Computed values

Crystal  Space group  Case  Theory  Remark  Result
Ru(0001) slab with an ordered (2×2) overlayer of O adatoms in threefold hcp positions (¼ monolayer)  -  surface O atom (bonded to 3 Ru, and to W of the adsorbate; level with the adsorbate-free surface's top heavy atom) beside reacted WOCl4 (split into Cl3OW (on O and Ru) and Cl (on Ru)), areal coverage of 0.99 per square nanometer  r2SCAN on r2SCAN+rVV10 geometries  other products may be lower  Bader effective charge of oxygen in the ground state -0.97 e; final-state partial charge on O from Bader analysis, including the charge of the core hole -0.70 e
bare Pt(111) surface  -  one impact of a neutral 14.3 eV Xe atom, θ_i = 45° from the normal, impact parameters b_1 = 1.09 Å and b_2 = 1.00 Å (both top-layer Pt), T_s = 0 K, depth = 0 at the topmost host atom, negative above  r2SCAN molecular dynamics  one trajectory, not a mean  nearest-neighbor distance of the projectile at t = 1.3 fs 4.43 angstrom; nearest-neighbor distance of the projectile at t = 16.5 fs 3.95 angstrom; nearest-neighbor distance of the projectile at t = 30.6 fs 3.57 angstrom; nearest-neighbor distance of the projectile at t = 44.8 fs 3.27 angstrom; nearest-neighbor distance of the projectile at t = 59 fs 2.75 angstrom; nearest-neighbor distance of the projectile at t = 73.7 fs 2.20 angstrom
HfCl₄/amorphous InGaZnO₄ adsorption system with a bare substrate  -  non-dissociative adsorption, θ = 0.86 nm⁻²  RPBE-D3//r2SCAN+rVV10  not checked against measurements; one small patch, and a learned potential made the glass  adsorption energy, negative when adsorption is favourable -2.77 eV
CoSi₂  Fm3̄m  Ru_Si center, element-rich limits at μ_i = μ_i(pure element) or where a vacancy formation energy reaches zero, other compounds neglected  RPBE on r2SCAN geometries  not checked against measurements  dissolution energy of Ru from bulk Ru (Co-rich) 0.07 eV; dissolution energy of Ru from bulk Ru (Si-rich) 0.69 eV